First-principles data

rev-vdW-DF2 gives MnPdPtO6 (P-31c) (FM state) a largest on-site spin moment of 2.742 μB.
PET-OMat-S (machine-learned potential) predicts that V5Mo4 (P-3m1) (using the Nb5Mo4 cell parameters) has an elastic tensor component C44 of 41.81 GPa, a Poisson's ratio from the Hill-averaged bulk and shear moduli of 0.381, a v_L (polycrystal) of 4.218 km/s, a transverse sound velocity v_t of the polycrystalline aggregate of 1.853 km/s and a θ_D from elastic constants of 241.9 K.
DFT (r2SCAN) predicts that Ni2Ag4Cu3Sn3 (P3m1) has a formation energy from the elements of 0.15 eV/atom.
DFT (PBEsol) predicts that AlPd2Cu (P4/mmm) has an elastic tensor component C13 of 153.7 GPa, an elastic tensor component C33 of 229.2 GPa, an elastic tensor component C44 of 107.0 GPa, a Poisson's ratio from the Hill-averaged bulk and shear moduli of 0.312, a v_L (polycrystal) of 5.528 km/s and a transverse sound velocity v_t of the polycrystalline aggregate of 2.892 km/s.